| compound | space group | case | theory | remark | result |
|---|---|---|---|---|---|
| 4H-carborundum | No. 186 | substitutional magnesium impurity at the silicon site next to a substitutional vanadium impurity at the silicon site, 4H polytype, charge 0, Cs symmetry, local vibrational mode: the 2nd highest of 3, mostly of atoms other than the defect's Mg, in a phonon gap | DFT (r2SCAN) | - | squared amplitude of the normalized mass-weighted eigenvector on a C atom 2.08 Å from the defect Mg 0.55; kinetic energy distribution (KED) fraction for one silicon atom in the vicinity of the defect 0.06; mode kinetic energy fraction on the defect Mg 0.03 |
| In-Ga-O in the amorphous phase (In:Ga at. ratio 1:1) | - | Ga atom (bonded to 4 O; 2.62 Å from the defect) at an O vacancy with one H 2.5 Å away (charge -1; as H on metal; the missing O was bonded to 3 In; the metals nearest to the vacant site are In at 1.6 Å, In at 1.9 Å, In at 2.2 Å, Ga at 3.2 Å and In at 3.5 Å) | HSE06 on r²SCAN geometries | such values missed their lab check; a learned potential made the glass; metals trap two of the electrons, and in HSE06 such forms are almost never as stable as charge +1 | ⁷¹Ga quadrupole coupling constant (C_Q) 20.4 MHz |
| clean W(110) surface | - | surface W atom (bonded to H and 10 W; level with the adsorbate-free surface's top heavy atom) beside intact adsorbed (benzene)(1,3-cyclohexadiene)ruthenium, coverage 0.88 per nm² | r²SCAN on r²SCAN+rVV10 geometries | partly dissociated, with a bond stretched by over 18% | Bader effective charge of tungsten in the ground state 0.03 e; atoms-in-molecules (AIM) charge on W with the core vacancy present and its charge counted -0.54 e |
| interstitial hydrogen close to the interface between HfO2 and GaN(0001) | - | 1.3 Å into the amorphous HfO2 from interface 1, the Ga face, (0001), of GaN against HfO2, bonded to 1 O at charge +1, bonded to 2 Hf at charge -1 | HISS | one site in one model; one charge is only metastable; the H stays a proton, with its electrons on the stack's own atoms; the same calculation in HSE06 missed its lab check | E(+1/0) − E_V, with E_V of GaN 4.62 eV |
| the reaction SiBrI2* → SiI2* + Br* on Mo/Si-terminated tetragonal MoSi2(110) | - | - | harmonic transition-state theory on rev-vdW-DF2 | this method missed its lab check on barriers | lg(k_fwd/s⁻¹) at 200 °C 9.0; lg(k_fwd/s⁻¹) at 300 °C 9.6; lg(k_fwd/s⁻¹) at 400 °C 10.0; log10 k_b (s⁻¹ per site, unit coverages) at 300 °C 8.1 |
| transition state of the gas-phase abstraction MoH2(EtCp)2 + CH3 → MoH2(cyclo[C(CHCH3)CHCHCHCH])(EtCp) + CH4 | - | doublet path | ωB97X-D3(BJ) | - | unsigned imaginary frequency ν_i 1754 cm⁻¹; Hirshfeld fragment charge (first reactant) 0.02 e; spin density summed over the first reactant's atoms 0.47 |
| α-cristobalite SiO2(101) surface with 4.9 single silanol groups per nm² | - | band of the bend of OH bonded to Hf (2 modes per cell) at the reacting site before the step Hf-O-H* + Hf(NMe2)4 → Hf-O-Hf(NMe2)3* + HNMe2 (earlier: HfCl4 binds at O-H and loses Cl as HCl, then H2O replaces the grafted group's Cl with OH, releasing HCl (three times)), 1.6 nm² cell | rev-vdW-DF2 | such values missed their lab check in r2SCAN+rVV10; less sure, as it couples to atoms that were held | intensity-weighted band center in the harmonic approximation 636 cm⁻¹ |
| bare Rh(111) surface | - | ordered monolayer of the phosphonic acid C12H11O3P (R-PO(OH)2 → RPO3H* + ½ H2, R = biphenyl-4-yl), 4.6 molecules per nm², 2 per cell | optB88-vdW on rev-vdW-DF2 geometries | not checked against measurements | SAM formation energy per molecule vs the unfunctionalized surface and gas-phase precursor (negative if exothermic) -2.42 eV |
| Ge dangling bond (back-bonds to two Ge and one Si) near the interface of SiO2 on strain-relaxed Si0.25Ge0.75(001) | - | 0.5 Å into the Si0.25Ge0.75 from interface 2, total charge +1, reaction: Ge-H → bare Ge + H in a nearby bond | HISS | one path at one site in one model; more than one step, with one saddle converged; a carrier stays in the bands, so the reacting atoms have another charge; the same calculation in HSE06 missed its lab check | forward reaction barrier 2.38 eV; backward barrier 0.79 eV |
| clean anatase TiO2 (001) slab | - | etch step *TiCl + HCl(g) → *TiCl-Cl + H (on 1 O) (HCl splitting its H-Cl bond; once the site has reacted with 1 HCl), 1.28 nm² cell | HSE06-D3(BJ)//r²SCAN+rVV10 | not checked against measurements; the surface is metastable, as it has a lower form | ΔE_ads before reaction (negative if bound) -0.42 eV |
| cubic gallium monoarsenide | - | substitutional boron impurity at the gallium site next to a substitutional magnesium impurity at the gallium site, charge -1, Cs symmetry, local vibrational mode: the highest of 6 | DFT (r2SCAN) | - | harmonic vibrational frequency 528 cm⁻¹; ω_harm (64-site cell, 1 k-point) 534 cm⁻¹; harmonic vibrational frequency with the defect's ¹¹B replaced by ¹⁰B 552 cm⁻¹ |
| alpha-aluminum(III) oxide | - | substitutional calcium impurity at the aluminum site next to a vacancy on the oxygen sublattice, charge 0, spin 1/2, about C1 symmetry, nucleus: Al with 5 O at 1.76 to 1.98 Å, 3.79 Å from the atom with the most spin | r²SCAN on HSE06 geometries | - | ²⁷Al C_Q 5.79 MHz; Voronoi spin population of the atom 0.079 electrons |
| La-substituted Pbca HfO2 (antipolar orthorhombic), La/(all cations) = 6.25%, compensating O vacancy site fraction = 1.56% | - | clamped to the polar phase's (111) plane at 0% biaxial strain, in its own lowest orientation, one quasi-random Hf30La2O63 cell | r²SCAN+rVV10 | not checked against measurements | energy referenced to the polar Pca21 film -11.5 meV per formula unit |
| Mg3CdTe4 | No. 215 | substitutional silver impurity at the cadmium site, an ordered alloy | hybrid DFT (HSE06) | a further charge may be stable | maximum stable charge state, q_max 0.00 e; lowest stable charge state -1 e |
| a-InGaZnO (In:Ga:Zn = 3:2:1) | - | Ga atom (with a share of the trapped electrons; neighbours O at 1.87, 1.90 and 2.02 Å; nearest metal Zn at 2.52 Å; 3.63 Å from the defect) at interstitial H (charge -1; as a hydroxyl; nearest metals Ga at 2.4 Å, In at 2.8 Å, Zn at 2.9 Å, Zn at 3.0 Å and Ga at 3.6 Å) | LAK ΔSCF on r²SCAN geometries | not checked against measurements; a learned potential made the glass; it may ionize in a larger cell; metals trap two of the electrons, and in HSE06 such forms are almost never as stable as charge +1; includes a lasting rearrangement of the glass; without the cell's charged background, about 0.2 eV higher per unit of positive charge | Ga 2p core-level shift (CLS) from the mean Ga binding energy in the pristine film -0.91 eV |
| pre-reaction complex of the gas-phase protolysis Ti(OH)2Cl2 + H2O → Ti(OH)3Cl + HCl | - | singlet | PBE0-D3(BJ)//ωB97X-D3(BJ) | not checked against measurements | enthalpy relative to the separated reactants at 298 K -36.4 kJ/mol |